Within LDA (CP2K, unrelaxed, basis: double-ζ polarised, reach ang: 12, transmission mesh ang: 100), the S-doped Mo Σ3(110) twist GB (dopant on the small-volume substitutional site) is found to have a specific resistance of 1.044 fΩ m².
a (10-12) grain boundary in Ru was studied in LDA (CP2K, on a learned potential's structure), where its specific resistance equals 0.5426 fΩ m².
Within LDA (CP2K, on a learned potential's structure), a Σ = 5 (310) copper grain boundary with carbon segregated to both interstitial void 1 and the spacious substitutional site is found to have a specific resistance of 1.133 fΩ m².
Within r²SCAN (CP2K, on a learned potential's structure), a Σ5(210) Cu GB with Si_i at site 1 is found to have a specific resistance of 0.5766 fΩ m².
Within r²SCAN (CP2K, on a learned potential's structure, transmission mesh ang: 180), a Σ13(510) grain boundary in Cu, second form is found to have a specific resistance of 0.1455 fΩ m².
Within LDA (CP2K, on a learned potential's structure, transmission mesh ang: 130), a Σ17(530) grain boundary in Cu with substitutional S at the tight site is found to have a specific resistance of 0.4829 fΩ m².
the Rh Σ3(112) grain boundary was studied in LDA (SIESTA, unrelaxed, basis: double-ζ polarised), where its specific resistance equals 0.3577 fΩ m².
a (20-21) grain boundary in Ru with S in hole 3 was studied in LDA (CP2K, unrelaxed, basis: double-ζ polarised), where its specific resistance equals 0.5473 fΩ m².
Within LDA (SIESTA, on a learned potential's structure, single-ζ), a (10-11) grain boundary in ruthenium with oxygen occupying interstitial position 1 is found to have a specific resistance of 0.7562 fΩ m².
a Σ3 (110) twist grain boundary in Mo with O at interstitial site 2 was studied in LDA (CP2K, unrelaxed, basis: double-ζ polarised, transmission mesh ang: 100), where its specific resistance equals 1.113 fΩ m².
a Σ13(320) CSL boundary in Ir whose atomic site of small local volume is vacant was studied in LDA (CP2K, on a learned potential's structure), where its specific resistance equals 0.8019 fΩ m².
Within r²SCAN (our DFT code, on a learned potential's structure, cutoff ev: 500, lead ang: 30, mesh ang: 36, transmission mesh ang: 180), the Ir Σ11(113) GB with P substituted at its most open site is found to have a specific resistance of 1.266 fΩ m².
Within LDA (CP2K, on a learned potential's structure), a Σ = 3 (112) boundary in molybdenum with the atom at its crowded site removed is found to have a specific resistance of 0.6208 fΩ m².
Within LDA (CP2K, on a learned potential's structure), W Σ3(111) with substitutional Si at the expanded GB site is found to have a specific resistance of 1.780 fΩ m².
a 2× Mo Σ5(310) grain-boundary supercell with C inserted interstitially at site 1 was studied in r²SCAN (CP2K, on a learned potential's structure), where its specific resistance equals 0.9807 fΩ m².
the Si-doped Ir Σ11(113) GB (tight substitutional site) was studied in LDA (CP2K, on a learned potential's structure), where its specific resistance equals 1.165 fΩ m².